First-principles data

BaGe3SiO9 (P-6c2), (10-12) surface
functional: DFT (r2SCAN)
surface formation energy: 1.02 J/m^2

Pb5S2Br6(40-1) (C2/m, #12)
functional: r2SCAN+rVV10
surface formation energy: 0.24 J/m^2

ThRu3Si2(20-21) (P6/mmm, #191)
functional: DFT (PBEsol)
surface formation energy: 2.07 J/m^2

Ti3IrN (Imma), (121) surface
functional: DFT (r2SCAN)
surface formation energy: 2.35 J/m^2

InGa7Al24N32(110) (Cm, #8)
functional: DFT (r2SCAN)
surface formation energy: 2.28 J/m^2

ZrAgZn (P63/mmc), (10-13) surface
functional: DFT (r2SCAN)
surface formation energy: 1.49 J/m^2

BaLaCuO2(BO3) (P4bm, #100), (113) surface
functional: DFT (r2SCAN)
remark: may be polar
surface formation energy: 1.06 J/m^2

GdCo2Ni2B(001) (Cmmm, #65)
functional: DFT (r2SCAN)
surface formation energy: 2.07 J/m^2

Ni15Si24Bi(0001) (P3m1, #156), non-spin-polarized
functional: DFT (r2SCAN)
surface formation energy: 0.92 J/m^2

ordered W0.8Mo0.2(231) (I4/m, #87)
functional: DFT (r2SCAN)
surface formation energy: 3.76 J/m^2

Li8As2Se(013) (Immm, #71)
functional: r2SCAN+rVV10
surface formation energy: 0.53 J/m^2

(CS2)(S12) (R-3m), (12-32) surface
functional: r2SCAN+rVV10
surface formation energy: 0.15 J/m^2

Sr2MgWO6 (strontium magnesium tungstate) (P21/c, #14), (001) surface
functional: DFT (r2SCAN)
surface formation energy: 1.33 J/m^2

CaSb2S2F4(101) (I4/mmm, #139)
functional: DFT (r2SCAN)
remark: perhaps lowered by a distortion
surface formation energy: 0.30 J/m^2

Ta3Sn(310) (Pm-3n, #223)
functional: r2SCAN+rVV10
surface formation energy: 2.52 J/m^2

ordered Cd0.25Zn0.75GeN2(1-20) (P1, #1)
functional: r2SCAN+rVV10
surface formation energy: 1.97 J/m^2